Simulation summary

When SbGa₃Se₄Te₂ (Cm) is calculated with HSE, the computed energy gap is 1.47 eV.
We ran HSE on Rb3AuSeS (R3c) and found that its computed energy gap is 3.07 eV.
When Y3Co2Ga (P4/mmm) (on the lattice of Sc3Co2Ga) is calculated with HSE03, the computed energy gap is 0.00 eV.
When α-PbBiVO₅ (uniaxially strained by -1.5% along [001]) is calculated with HSE, the computed energy gap is 3.92 eV.
We ran GGA-PBEsol on 10H-zinc sulfide ((0001) biaxial strain, ε∥ = -2.4%, ε⊥ = 0) and found that its computed energy gap is 2.24 eV. Experimentally, unstrained ZnS (β, F-43m) has a band gap of 3.54 eV (300 K).
We ran PBEsol+D3(BJ) on Cs2ZnO2 (I4/mmm) and found that its computed energy gap is 1.94 eV.
When rock-salt cadmium sulfide (Fm3̄m) ((111) biaxial strain, ε∥ = +3%, ε⊥ = 0) is calculated with SCAN0, the computed energy gap is 2.09 eV. In the lab, unstrained CdS (phase not stated) shows a band gap of 2.5 eV (macroscopic crystal).
When WMnCrAl (F4̄3m) is calculated with DFT-LDA, the computed energy gap is 0.00 eV.
When Hf₃NbBi₂P₂ (P3m1) is calculated with r²SCAN, the computed energy gap is 0.00 eV.
When RbKPdBr₂Cl₂ (P2/m) is calculated with vdW-DF2, the computed energy gap is 0.89 eV.
We ran r2SCAN+rVV10 on In₂CdF₄ (I4/mmm) ((001) biaxial strain, ε∥ = +3.6%, ε⊥ = 0) and found that its computed energy gap is 1.39 eV.
When dinickel boride (P6̄2m) is calculated with GGA-PBEsol, the computed energy gap is 0.00 eV. In experiments on Ni2B (I4/mcm), the band gap is 0 eV (metallic, no gap).
When AgCuHgSiS₄ (I4̄) is calculated with B3PW91, the computed energy gap is 1.82 eV.
We ran HSE12 on cubic Mn₂FeGa ((001) biaxial strain, ε∥ = -3%, ε⊥ = 0) and found that its computed energy gap is 0.00 eV.
When Ca₄SeTe₃ (Cmmm) (uniaxially strained by +1.5% along [010]) is calculated with HSE, the computed energy gap is 2.36 eV.
When diyttrium carbide (P6₃/mmc) is calculated with rSCAN, the computed energy gap is 0.00 eV. Experiment gives Y2C (R-3m) a band gap of 0 eV (metallic, no gap).